## tetragonal Ba4 Ga8 Ge15 (I4̄2m), phosphorus at the germanium position
derived from HSE06, and from a hydrogen-like model (on r2SCAN's band mass), and from the study of a defect (r2SCAN, against HSE06's band edges) results
charged-defect formation energy of ionized phosphorus (Fermi energy at the CBM): 0.44 eV